Relaxed structures from a DFT study of interstitial Nb inside the layer in free-standing monolayer 2H-WSe2

They can include metastable forms and reference structures, such as a clean host or a free molecule. Learned potentials proposed many of the starting structures, and made any amorphous part.

A slab (NbSe72W36, charge +2, net moment 1 μB), relaxed in r2SCAN+rVV10:
109
Lattice="19.7951 0 0 -9.8975 17.143 0 0 0 19" pbc="T T F"
Se 1.657 5.015 7.694
Se 7.992 16.042 7.665
Se -4.724 16.068 7.694
Se 6.63 1.896 7.84
Se 9.909 1.909 7.83
Se 13.183 1.908 7.834
Se 16.464 1.886 7.84
Se -0.006 1.981 7.847
Se -1.656 4.797 7.84
Se 4.958 4.792 7.84
Se 8.259 4.767 7.84
Se 11.547 4.763 7.832
Se 14.836 4.766 7.836
Se -3.31 7.626 7.83
Se 6.609 7.625 7.83
Se 9.9 7.616 7.832
Se 13.194 7.616 7.832
Se -0.025 7.691 7.831
Se 3.323 7.691 7.833
Se -4.947 10.461 7.83
Se -1.641 10.48 7.824
Se 1.645 10.489 7.829
Se 4.933 10.475 7.824
Se 8.246 10.46 7.834
Se 11.547 10.463 7.837
Se -6.57 13.308 7.84
Se -3.248 13.274 7.832
Se 0.01 13.321 7.829
Se 3.277 13.319 7.832
Se 6.531 13.262 7.826
Se 9.868 13.314 7.841
Se -8.183 16.145 7.847
Se -1.574 16.173 7.834
Se 1.641 16.175 7.824
Se 4.854 16.166 7.826
Se 3.337 1.926 7.853
W 9.934 0.004 9.505
W 1.639 0.944 9.499
W 5.011 2.893 9.502
W 8.267 2.853 9.504
W 11.543 2.861 9.503
W 14.832 2.855 9.501
W 18.083 2.892 9.499
W 1.65 3.395 9.501
W -3.308 5.731 9.501
W 6.606 5.73 9.504
W 9.908 5.719 9.503
W 13.189 5.717 9.502
W 0.011 5.801 9.502
W 3.297 5.799 9.503
W -1.673 8.602 9.503
W 1.647 8.606 9.505
W 4.971 8.599 9.505
W 8.251 8.564 9.503
W 11.547 8.561 9.502
W 14.842 8.568 9.502
W -6.587 11.41 9.502
W -3.283 11.39 9.504
W 0.002 11.428 9.506
W 3.288 11.423 9.505
W 6.571 11.387 9.504
W 9.891 11.415 9.502
W -4.867 14.249 9.502
W 8.151 14.218 9.501
W 11.549 14.213 9.5
W -1.62 14.264 9.505
W 1.641 14.277 9.505
W 4.913 14.263 9.504
W -6.13 16.872 9.5
Nb 9.408 16.859 9.499
W -3.226 17.097 9.503
W 3.251 17.138 9.503
W 6.492 17.091 9.501
Se 3.335 1.924 11.149
Se 6.629 1.896 11.166
Se 9.909 1.91 11.178
Se 13.184 1.909 11.171
Se 16.466 1.886 11.16
Se -0.006 1.98 11.151
Se -1.656 4.795 11.161
Se 4.958 4.791 11.166
Se 8.259 4.767 11.167
Se 11.548 4.764 11.174
Se 14.837 4.766 11.167
Se -3.311 7.625 11.175
Se 6.61 7.624 11.178
Se 9.901 7.616 11.174
Se 13.194 7.616 11.173
Se -0.026 7.689 11.175
Se 3.322 7.689 11.175
Se -4.948 10.46 11.176
Se -1.642 10.479 11.184
Se 1.645 10.489 11.182
Se 4.934 10.475 11.185
Se 8.247 10.461 11.172
Se 11.547 10.464 11.167
Se -6.572 13.309 11.162
Se -3.25 13.274 11.176
Se 0.01 13.321 11.182
Se 3.278 13.32 11.177
Se 6.533 13.263 11.18
Se 9.868 13.315 11.16
Se -8.183 16.146 11.152
Se -1.576 16.174 11.175
Se 1.642 16.177 11.185
Se 4.856 16.167 11.179
Se 1.656 5.013 11.31
Se 7.995 16.043 11.335
Se -4.727 16.069 11.31

A slab (NbSe72W36, charge +1), relaxed in r2SCAN+rVV10:
109
Lattice="19.7951 0 0 -9.8975 17.143 0 0 0 19" pbc="T T F"
Se 1.656 5.015 7.696
Se 7.996 16.044 7.666
Se -4.726 16.067 7.696
Se 6.632 1.898 7.841
Se 9.912 1.908 7.83
Se 13.181 1.907 7.832
Se 16.462 1.89 7.841
Se -0.006 1.981 7.849
Se -1.66 4.795 7.844
Se 4.96 4.792 7.841
Se 8.258 4.766 7.839
Se 11.548 4.766 7.832
Se 14.838 4.766 7.838
Se -3.311 7.629 7.829
Se 6.61 7.627 7.83
Se 9.902 7.615 7.832
Se 13.192 7.615 7.833
Se -0.024 7.69 7.83
Se 3.32 7.689 7.831
Se -4.945 10.459 7.829
Se -1.644 10.478 7.825
Se 1.645 10.491 7.827
Se 4.935 10.475 7.822
Se 8.243 10.459 7.832
Se 11.547 10.465 7.838
Se -6.573 13.306 7.844
Se -3.249 13.275 7.83
Se 0.012 13.321 7.827
Se 3.276 13.319 7.828
Se 6.535 13.266 7.828
Se 9.869 13.309 7.841
Se -8.184 16.145 7.849
Se -1.577 16.172 7.831
Se 1.642 16.177 7.823
Se 4.859 16.167 7.828
Se 3.336 1.924 7.853
W 9.931 0 9.501
W 1.64 0.945 9.5
W 5.009 2.89 9.501
W 8.269 2.854 9.502
W 11.546 2.865 9.501
W 14.828 2.853 9.501
W 18.082 2.888 9.5
W 1.65 3.394 9.501
W -3.309 5.738 9.501
W 6.607 5.733 9.501
W 9.905 5.717 9.502
W 13.19 5.716 9.502
W 0.009 5.802 9.501
W 3.299 5.798 9.501
W -1.671 8.599 9.502
W 1.646 8.608 9.501
W 4.967 8.598 9.501
W 8.255 8.564 9.501
W 11.546 8.563 9.501
W 14.84 8.566 9.502
W -6.582 11.406 9.501
W -3.285 11.394 9.502
W 0.001 11.428 9.502
W 3.29 11.424 9.501
W 6.572 11.389 9.501
W 9.885 11.412 9.501
W -4.867 14.247 9.501
W 8.159 14.22 9.5
W 11.543 14.213 9.5
W -1.619 14.263 9.501
W 1.642 14.279 9.501
W 4.909 14.261 9.501
W -6.132 16.872 9.501
Nb 9.412 16.861 9.5
W -3.226 17.099 9.501
W 3.253 17.138 9.501
W 6.498 17.097 9.5
Se 3.335 1.924 11.148
Se 6.631 1.898 11.162
Se 9.912 1.908 11.173
Se 13.181 1.907 11.17
Se 16.463 1.89 11.16
Se -0.006 1.98 11.151
Se -1.659 4.795 11.158
Se 4.96 4.792 11.162
Se 8.258 4.766 11.164
Se 11.548 4.766 11.172
Se 14.838 4.765 11.164
Se -3.311 7.629 11.174
Se 6.609 7.627 11.173
Se 9.902 7.616 11.171
Se 13.192 7.615 11.17
Se -0.024 7.689 11.173
Se 3.32 7.689 11.172
Se -4.945 10.459 11.174
Se -1.644 10.478 11.179
Se 1.646 10.491 11.176
Se 4.935 10.475 11.18
Se 8.243 10.46 11.17
Se 11.547 10.466 11.164
Se -6.574 13.306 11.158
Se -3.249 13.275 11.173
Se 0.012 13.321 11.176
Se 3.277 13.319 11.174
Se 6.535 13.266 11.174
Se 9.869 13.31 11.16
Se -8.185 16.145 11.151
Se -1.577 16.172 11.172
Se 1.643 16.177 11.18
Se 4.86 16.168 11.174
Se 1.656 5.014 11.306
Se 7.997 16.044 11.334
Se -4.726 16.068 11.306

A slab (NbSe72W36, net moment 1 μB), relaxed in r2SCAN+rVV10:
109
Lattice="19.7951 0 0 -9.8975 17.143 0 0 0 19" pbc="T T F"
Se 1.648 5.028 7.693
Se 7.996 16.045 7.665
Se -4.717 16.056 7.694
Se 6.626 1.885 7.844
Se 9.909 1.906 7.835
Se 13.182 1.906 7.834
Se 16.468 1.887 7.844
Se -1.658 4.802 7.84
Se 4.946 4.795 7.843
Se 8.246 4.76 7.843
Se 11.543 4.765 7.835
Se 14.839 4.764 7.841
Se -3.312 7.631 7.831
Se 6.606 7.628 7.835
Se 9.898 7.614 7.835
Se 13.19 7.615 7.835
Se -0.023 7.698 7.835
Se 3.318 7.699 7.835
Se -4.945 10.459 7.831
Se -1.642 10.48 7.826
Se 1.646 10.497 7.829
Se 4.934 10.479 7.824
Se 8.242 10.462 7.834
Se 11.546 10.469 7.841
Se -6.567 13.306 7.84
Se -3.242 13.274 7.835
Se 0.017 13.319 7.829
Se 3.276 13.319 7.831
Se 6.532 13.268 7.829
Se 9.87 13.318 7.844
Se -1.569 16.166 7.834
Se 1.645 16.175 7.824
Se 4.859 16.165 7.829
Se 3.333 1.924 7.856
Se -0.005 1.984 7.857
Se -8.18 16.147 7.856
W 1.649 0.951 9.499
W 8.265 2.847 9.504
W 5.004 2.89 9.502
W 11.546 2.863 9.503
W 14.828 2.85 9.501
W 18.086 2.902 9.5
W 1.656 3.405 9.501
W -3.308 5.74 9.501
W 6.598 5.734 9.504
W 9.898 5.714 9.503
W 13.189 5.715 9.502
W 0.01 5.809 9.502
W 3.275 5.812 9.503
W -1.673 8.604 9.504
W 1.648 8.62 9.505
W 4.967 8.606 9.504
W 8.253 8.567 9.503
W 11.544 8.564 9.502
W 14.838 8.567 9.502
W -6.58 11.409 9.502
W -3.282 11.391 9.504
W 0.003 11.43 9.505
W 3.29 11.427 9.505
W 6.57 11.391 9.503
W 9.883 11.417 9.501
W -4.861 14.247 9.502
W 8.148 14.229 9.5
W 11.557 14.213 9.5
W -1.607 14.259 9.505
W 1.644 14.277 9.505
W 4.905 14.26 9.503
W -6.119 16.876 9.501
Nb 9.418 16.866 9.499
W -3.224 17.071 9.503
W 0.04 17.141 9.504
W 3.253 17.137 9.503
W 6.499 17.084 9.5
Se 3.331 1.922 11.146
Se -0.006 1.983 11.142
Se -8.181 16.147 11.143
Se 6.624 1.885 11.163
Se 9.91 1.907 11.173
Se 13.183 1.907 11.17
Se 16.469 1.887 11.156
Se -1.658 4.801 11.162
Se 4.945 4.794 11.163
Se 8.246 4.761 11.164
Se 11.544 4.765 11.17
Se 14.839 4.763 11.162
Se -3.313 7.629 11.174
Se 6.607 7.628 11.173
Se 9.899 7.615 11.17
Se 13.19 7.615 11.17
Se -0.024 7.696 11.173
Se 3.318 7.698 11.174
Se -4.946 10.459 11.174
Se -1.643 10.48 11.182
Se 1.646 10.497 11.182
Se 4.935 10.48 11.184
Se 8.243 10.463 11.17
Se 11.545 10.47 11.162
Se -6.569 13.307 11.162
Se -3.244 13.274 11.172
Se 0.017 13.319 11.182
Se 3.277 13.32 11.178
Se 6.534 13.269 11.175
Se 9.87 13.319 11.156
Se -1.57 16.166 11.174
Se 1.647 16.176 11.184
Se 4.861 16.166 11.175
Se 1.647 5.026 11.312
Se 7.997 16.046 11.335
Se -4.719 16.057 11.311

A slab (NbSe72W36, net moment 1 μB), relaxed in r2SCAN+rVV10:
109
Lattice="19.7951 0 0 -9.8975 17.143 0 0 0 19" pbc="T T F"
Se -4.672 16.019 7.612
Se 1.653 5.021 7.779
Se -4.941 10.436 7.84
Se -1.628 10.467 7.837
Se -3.218 13.24 7.811
Se -6.576 13.276 7.841
Se 0.032 13.323 7.843
Se 8.027 16.075 7.761
Se -1.567 16.176 7.85
Se 6.586 1.912 7.889
Se 9.898 1.91 7.873
Se 13.188 1.907 7.885
Se 16.491 1.892 7.914
Se 3.321 1.958 7.947
Se -1.648 4.776 7.902
Se 4.941 4.808 7.908
Se 8.241 4.758 7.889
Se 11.541 4.756 7.876
Se 14.844 4.752 7.887
Se -3.305 7.61 7.858
Se 6.607 7.632 7.872
Se 9.895 7.603 7.869
Se 13.189 7.597 7.863
Se -0.016 7.693 7.863
Se 3.324 7.705 7.87
Se 11.539 10.45 7.859
Se 1.659 10.5 7.853
Se 4.946 10.488 7.86
Se 8.244 10.463 7.867
Se 3.295 13.332 7.865
Se 6.552 13.286 7.873
Se 9.872 13.312 7.878
Se -8.266 16.151 7.901
Se 1.656 16.185 7.859
Se 4.882 16.181 7.884
Se 0.05 1.969 7.983
W -6.146 16.683 9.41
W 8.245 2.839 9.546
W 11.538 2.859 9.547
W -3.304 5.732 9.545
W 9.897 5.709 9.543
W 13.188 5.707 9.541
W -1.669 8.602 9.525
W 1.651 8.627 9.535
W 4.97 8.615 9.542
W 8.255 8.568 9.538
W 11.545 8.554 9.53
W 14.844 8.554 9.522
W -3.273 11.382 9.505
W 0.007 11.432 9.519
W 3.297 11.437 9.534
W 6.582 11.401 9.539
W 9.891 11.408 9.531
W 13.215 11.385 9.509
W -4.836 14.189 9.477
W -1.618 14.249 9.503
W 11.564 14.209 9.524
W 1.65 14.283 9.53
W 4.92 14.269 9.547
W -3.255 17.079 9.491
W 0.036 17.14 9.532
W 3.258 17.138 9.55
W 1.752 0.933 9.642
W 14.834 2.849 9.557
W 4.985 2.914 9.583
W 18.104 2.889 9.584
W 1.675 3.408 9.609
W 6.602 5.747 9.551
W -0.003 5.827 9.551
W 3.287 5.842 9.561
W 8.172 14.228 9.553
Nb 9.475 16.89 9.591
W 6.51 17.103 9.57
Se 6.593 1.863 11.198
Se 9.895 1.896 11.211
Se 13.176 1.906 11.218
Se 16.467 1.895 11.23
Se 0.012 1.986 11.247
Se -1.66 4.81 11.219
Se 4.956 4.836 11.222
Se 8.246 4.756 11.206
Se 11.542 4.761 11.212
Se 14.838 4.768 11.209
Se -3.309 7.634 11.202
Se 6.612 7.644 11.215
Se 9.902 7.613 11.205
Se 13.194 7.613 11.198
Se -0.028 7.721 11.209
Se 3.32 7.729 11.221
Se -4.937 10.452 11.182
Se -1.641 10.484 11.193
Se 1.645 10.511 11.204
Se 4.941 10.493 11.216
Se 8.252 10.465 11.205
Se 11.556 10.46 11.186
Se -6.541 13.282 11.16
Se -3.239 13.259 11.178
Se 0.008 13.325 11.191
Se 3.279 13.326 11.21
Se 6.548 13.272 11.219
Se 9.896 13.306 11.192
Se -8.177 16.117 11.222
Se -1.604 16.162 11.169
Se 1.636 16.174 11.217
Se 4.863 16.168 11.228
Se 3.235 2.165 11.294
Se -4.756 16.043 11.277
Se 1.625 5.085 11.362
Se 8.012 16.046 11.388

A slab (NbSe72W36, net moment 1 μB), relaxed in r2SCAN+rVV10:
109
Lattice="19.7951 0 0 -9.8975 17.143 0 0 0 19" pbc="T T F"
Se -0.004 2.124 7.746
Se 3.324 2.163 7.739
Se -3.093 13.231 7.723
Se 6.381 13.224 7.724
Se 6.601 1.913 7.839
Se 9.904 1.908 7.839
Se 13.206 1.904 7.838
Se 16.511 1.898 7.839
Se -1.676 4.824 7.831
Se 4.981 4.84 7.829
Se 8.262 4.767 7.831
Se 11.553 4.761 7.831
Se 14.841 4.762 7.832
Se 1.646 4.879 7.822
Se -3.303 7.625 7.823
Se 0 7.64 7.82
Se 3.288 7.641 7.821
Se 6.593 7.623 7.82
Se 9.898 7.616 7.837
Se 13.196 7.62 7.839
Se -1.602 10.429 7.821
Se 4.886 10.426 7.819
Se 8.181 10.434 7.841
Se -4.905 10.458 7.84
Se 1.642 10.466 7.819
Se 11.538 10.477 7.827
Se 9.693 13.203 7.769
Se -6.46 13.27 7.828
Se 0.044 13.319 7.829
Se 3.247 13.316 7.827
Se -1.648 16.19 7.839
Se 1.655 16.199 7.83
Se 4.961 16.183 7.84
Se -8.212 16.475 7.793
Se -5.009 16.149 7.911
Se 8.328 16.122 7.92
W 6.607 0.006 9.5
W 0.029 0.397 9.499
W 3.299 0.46 9.499
W -1.651 2.93 9.499
W 8.25 2.865 9.499
W 11.555 2.861 9.499
W 14.86 2.858 9.499
W 1.655 3.009 9.499
W 4.97 2.951 9.499
W 6.622 5.747 9.499
W 9.907 5.71 9.499
W 13.196 5.711 9.499
W 16.476 5.742 9.499
W -0.013 5.77 9.499
W 3.307 5.771 9.499
W 8.22 8.547 9.499
W -4.93 8.563 9.499
W -1.641 8.553 9.499
W 1.643 8.581 9.499
W 4.93 8.551 9.499
W 11.544 8.581 9.499
W 9.854 11.342 9.499
W -3.199 11.401 9.5
W 0.019 11.407 9.499
W 3.266 11.405 9.499
W 6.483 11.392 9.499
W 13.208 11.355 9.5
W -4.587 14.002 9.5
W 7.887 13.991 9.499
W 4.883 14.246 9.499
W -1.592 14.256 9.5
W 1.648 14.29 9.499
Nb 10.246 14.947 9.499
W -6.861 15.073 9.5
W 0.007 17.14 9.499
W 3.305 17.137 9.499
W 6.614 17.132 9.499
Se -5.009 16.149 11.089
Se 8.328 16.122 11.078
Se 6.601 1.913 11.16
Se 9.904 1.908 11.16
Se 13.207 1.904 11.16
Se 16.511 1.898 11.159
Se -1.676 4.824 11.167
Se 4.981 4.84 11.169
Se 8.262 4.767 11.167
Se 11.553 4.761 11.167
Se 14.841 4.762 11.166
Se 1.646 4.879 11.176
Se -3.303 7.625 11.176
Se 0 7.64 11.178
Se 3.288 7.641 11.177
Se 6.592 7.623 11.178
Se 9.898 7.616 11.161
Se 13.196 7.62 11.16
Se -1.602 10.429 11.178
Se 4.886 10.426 11.178
Se 8.181 10.433 11.156
Se -4.905 10.457 11.159
Se 1.643 10.466 11.179
Se 11.537 10.476 11.172
Se 9.693 13.203 11.229
Se -6.46 13.269 11.172
Se 0.044 13.319 11.17
Se 3.247 13.316 11.171
Se -1.648 16.19 11.16
Se 1.655 16.199 11.169
Se 4.961 16.183 11.158
Se -8.213 16.475 11.206
Se -0.004 2.124 11.251
Se 3.324 2.163 11.259
Se -3.093 13.231 11.277
Se 6.381 13.224 11.274

A slab (NbSe72W36, net moment 1 μB), relaxed in HSE06:
109
Lattice="19.7233 0 0 -9.8616 17.0809 0 0 0 19" pbc="T T F"
Se -4.649 15.949 7.622
Se 1.642 5.008 7.781
Se -4.926 10.392 7.839
Se -1.624 10.424 7.835
Se -6.556 13.223 7.842
Se -3.204 13.184 7.808
Se 0.03 13.27 7.842
Se 7.989 16.009 7.767
Se -1.561 16.112 7.849
Se 6.56 1.901 7.89
Se 9.86 1.898 7.874
Se 13.135 1.895 7.886
Se 16.424 1.881 7.914
Se 8.207 4.735 7.889
Se 11.495 4.733 7.875
Se 14.785 4.73 7.886
Se -1.648 4.754 7.901
Se 4.919 4.784 7.909
Se -3.297 7.579 7.857
Se 6.579 7.599 7.871
Se 9.855 7.57 7.869
Se 13.137 7.564 7.862
Se -0.019 7.665 7.86
Se 3.309 7.675 7.868
Se 4.924 10.446 7.859
Se 8.209 10.418 7.867
Se 11.493 10.406 7.858
Se 1.651 10.458 7.852
Se 6.523 13.232 7.873
Se 3.28 13.279 7.865
Se 9.83 13.257 7.878
Se -8.249 16.089 7.908
Se 1.648 16.121 7.859
Se 4.859 16.117 7.885
Se 3.3 1.95 7.955
Se 0.046 1.955 7.988
W -6.126 16.62 9.408
W 8.213 2.823 9.543
W 11.492 2.844 9.544
W -3.297 5.708 9.541
W 6.574 5.721 9.547
W 9.858 5.683 9.54
W 13.136 5.682 9.537
W -0.01 5.808 9.546
W 8.221 8.531 9.534
W 11.499 8.517 9.525
W 14.786 8.518 9.517
W -1.665 8.567 9.52
W 1.642 8.593 9.531
W 4.948 8.58 9.537
W -3.262 11.335 9.5
W 13.164 11.339 9.504
W 0.005 11.386 9.514
W 3.282 11.391 9.53
W 6.553 11.354 9.536
W 9.851 11.36 9.527
W -4.816 14.124 9.473
W 11.515 14.147 9.52
W -1.613 14.191 9.5
W 1.642 14.226 9.527
W 4.898 14.212 9.545
W -3.236 17.015 9.49
W 0.033 17.072 9.529
W 3.242 17.07 9.548
W 1.734 0.923 9.641
W 14.775 2.835 9.555
W 4.968 2.898 9.581
W 18.03 2.875 9.581
W 1.659 3.391 9.603
W 3.274 5.821 9.556
W 8.137 14.165 9.55
Nb 9.432 16.82 9.59
W 6.477 17.038 9.568
Se 6.569 1.851 11.193
Se 9.857 1.884 11.205
Se 13.123 1.894 11.212
Se 16.4 1.885 11.224
Se 0.01 1.977 11.236
Se 8.213 4.734 11.199
Se 11.496 4.74 11.205
Se 14.78 4.747 11.202
Se -1.658 4.791 11.21
Se 4.934 4.814 11.215
Se -3.301 7.603 11.193
Se 6.584 7.612 11.207
Se 9.863 7.581 11.197
Se 13.143 7.581 11.19
Se -0.032 7.692 11.201
Se 3.304 7.699 11.213
Se -4.922 10.409 11.173
Se -1.638 10.44 11.186
Se 4.919 10.45 11.209
Se 8.217 10.421 11.197
Se 11.511 10.416 11.178
Se 1.636 10.468 11.197
Se -6.52 13.228 11.15
Se -3.227 13.202 11.171
Se 6.518 13.217 11.214
Se 9.856 13.249 11.185
Se 0.006 13.27 11.184
Se 3.264 13.273 11.203
Se -8.148 16.05 11.211
Se -1.597 16.096 11.165
Se 1.627 16.109 11.211
Se 4.84 16.104 11.223
Se 3.213 2.16 11.28
Se 1.615 5.071 11.347
Se -4.733 15.97 11.262
Se 7.973 15.978 11.378

A slab (NbSe72W36, net moment 1 μB), relaxed in HSE06:
109
Lattice="19.7233 0 0 -9.8616 17.0809 0 0 0 19" pbc="T T F"
Se 1.634 5.023 7.701
Se -4.695 15.983 7.702
Se 7.963 15.984 7.676
Se 6.596 1.867 7.847
Se 9.868 1.895 7.834
Se 13.128 1.897 7.835
Se 16.401 1.882 7.847
Se 8.206 4.738 7.843
Se 11.493 4.744 7.836
Se 14.777 4.745 7.843
Se -1.66 4.785 7.843
Se 4.915 4.778 7.847
Se -3.306 7.602 7.832
Se 6.576 7.597 7.834
Se 9.855 7.581 7.836
Se 13.135 7.583 7.836
Se -0.028 7.674 7.833
Se 3.301 7.68 7.829
Se -4.931 10.416 7.832
Se -1.639 10.44 7.825
Se 4.914 10.443 7.824
Se 8.207 10.42 7.835
Se 11.498 10.425 7.843
Se 1.637 10.461 7.826
Se -6.548 13.25 7.843
Se -3.23 13.219 7.833
Se 6.507 13.219 7.83
Se 0.017 13.268 7.826
Se 3.264 13.271 7.829
Se 9.831 13.263 7.847
Se -1.56 16.099 7.829
Se 1.639 16.115 7.824
Se 4.84 16.106 7.829
Se 3.31 1.91 7.862
Se -0.008 1.983 7.869
Se -8.147 16.082 7.869
W 1.641 0.947 9.5
W 8.229 2.83 9.5
W 11.498 2.849 9.5
W 14.767 2.838 9.5
W 4.979 2.875 9.5
W 18.01 2.894 9.5
W 1.65 3.396 9.5
W -3.303 5.718 9.5
W 6.566 5.711 9.5
W 9.853 5.688 9.5
W 13.133 5.692 9.5
W -0.003 5.795 9.5
W 3.252 5.809 9.5
W 8.216 8.532 9.5
W 11.496 8.527 9.5
W 14.779 8.532 9.5
W -1.672 8.573 9.5
W 1.639 8.593 9.5
W 4.943 8.576 9.5
W -3.273 11.346 9.5
W 6.544 11.349 9.5
W -6.561 11.361 9.5
W 0 11.387 9.499
W 3.275 11.387 9.5
W 9.842 11.369 9.5
W 11.511 14.15 9.5
W -4.844 14.18 9.5
W -1.6 14.204 9.5
W 1.638 14.223 9.5
W 4.886 14.208 9.5
W 8.118 14.17 9.5
W -6.096 16.812 9.5
Nb 9.384 16.806 9.5
W -3.204 16.992 9.5
W 6.469 17.026 9.5
W 0.037 17.073 9.5
W 3.24 17.073 9.5
Se 3.31 1.91 11.138
Se -0.008 1.983 11.131
Se -8.148 16.082 11.131
Se 6.596 1.867 11.153
Se 9.868 1.895 11.165
Se 13.128 1.897 11.165
Se 16.401 1.882 11.153
Se 8.206 4.738 11.157
Se 11.493 4.744 11.164
Se 14.777 4.745 11.157
Se -1.66 4.785 11.157
Se 4.915 4.778 11.153
Se -3.306 7.602 11.168
Se 6.576 7.597 11.165
Se 9.855 7.581 11.164
Se 13.135 7.583 11.164
Se -0.028 7.674 11.166
Se 3.301 7.68 11.17
Se -4.931 10.416 11.168
Se -1.639 10.44 11.174
Se 4.914 10.443 11.176
Se 8.207 10.42 11.165
Se 11.498 10.424 11.157
Se 1.637 10.461 11.173
Se -6.547 13.25 11.157
Se -3.23 13.219 11.166
Se 6.507 13.219 11.17
Se 0.017 13.268 11.173
Se 3.264 13.271 11.171
Se 9.831 13.263 11.153
Se -1.56 16.099 11.17
Se 1.639 16.115 11.176
Se 4.84 16.106 11.17
Se 1.634 5.023 11.298
Se -4.694 15.983 11.298
Se 7.963 15.984 11.324

A slab (NbSe72W36, charge -1), relaxed in r2SCAN+rVV10:
109
Lattice="19.7951 0 0 -9.8975 17.143 0 0 0 19" pbc="T T F"
Se -0.006 2.14 7.746
Se 3.326 2.18 7.742
Se -3.113 13.227 7.726
Se 6.4 13.223 7.722
Se 6.595 1.911 7.845
Se 9.9 1.902 7.842
Se 13.206 1.899 7.841
Se 16.514 1.901 7.841
Se -1.675 4.834 7.83
Se 8.258 4.763 7.835
Se 11.551 4.755 7.835
Se 14.844 4.758 7.834
Se 1.647 4.89 7.825
Se 4.981 4.85 7.831
Se -3.303 7.628 7.826
Se 0.002 7.648 7.823
Se 3.29 7.649 7.823
Se 6.596 7.628 7.824
Se 9.893 7.604 7.838
Se 13.202 7.607 7.839
Se -1.604 10.432 7.824
Se 4.892 10.432 7.823
Se 8.19 10.438 7.837
Se 11.537 10.439 7.831
Se -4.906 10.454 7.834
Se 1.644 10.472 7.822
Se 9.748 13.207 7.784
Se 0.036 13.321 7.833
Se 3.253 13.318 7.831
Se -1.659 16.187 7.845
Se 1.651 16.194 7.831
Se 4.964 16.181 7.843
Se -8.209 16.516 7.799
Se -6.522 13.254 7.854
Se -5.019 16.141 7.909
Se 8.323 16.117 7.918
W 6.591 -0.001 9.503
W 0.009 0.414 9.499
W 3.311 0.475 9.501
W -1.649 2.946 9.5
W 8.248 2.862 9.503
W 11.554 2.854 9.501
W 14.86 2.856 9.5
W 1.658 3.023 9.501
W 4.97 2.966 9.503
W -3.317 5.744 9.501
W 9.902 5.702 9.502
W 13.198 5.703 9.501
W -0.014 5.78 9.501
W 3.308 5.782 9.502
W 6.622 5.751 9.503
W -4.929 8.563 9.501
W -1.64 8.556 9.502
W 1.645 8.588 9.502
W 4.933 8.556 9.502
W 8.223 8.552 9.501
W 11.545 8.551 9.501
W 9.867 11.323 9.5
W 13.201 11.321 9.501
W -3.202 11.399 9.502
W 0.018 11.408 9.502
W 3.27 11.408 9.501
W 6.491 11.396 9.5
W -4.615 13.983 9.502
W 7.909 13.978 9.499
W 4.896 14.242 9.499
W -1.607 14.252 9.502
W 1.646 14.289 9.501
Nb 10.267 14.985 9.499
W -6.88 15.089 9.501
W 0.003 17.136 9.502
W 3.302 17.132 9.5
W 6.618 17.131 9.499
Se -6.523 13.255 11.149
Se -5.019 16.141 11.095
Se 8.323 16.117 11.08
Se 6.595 1.911 11.16
Se 9.901 1.902 11.162
Se 13.208 1.899 11.16
Se 16.514 1.9 11.157
Se -1.675 4.833 11.17
Se 8.258 4.763 11.17
Se 11.552 4.755 11.168
Se 14.844 4.757 11.167
Se 1.646 4.889 11.177
Se 4.981 4.851 11.174
Se -3.303 7.627 11.177
Se 0.002 7.648 11.18
Se 3.29 7.65 11.18
Se 6.596 7.629 11.18
Se 9.893 7.604 11.165
Se 13.202 7.607 11.164
Se -1.604 10.432 11.18
Se 4.893 10.433 11.179
Se 8.19 10.439 11.164
Se 11.536 10.439 11.171
Se -4.907 10.454 11.169
Se 1.645 10.472 11.181
Se 9.748 13.208 11.214
Se 0.037 13.321 11.17
Se 3.254 13.318 11.17
Se -1.659 16.187 11.16
Se 1.653 16.194 11.171
Se 4.965 16.181 11.156
Se -8.211 16.515 11.201
Se -0.007 2.139 11.253
Se 3.325 2.179 11.261
Se -3.113 13.227 11.278
Se 6.401 13.224 11.277
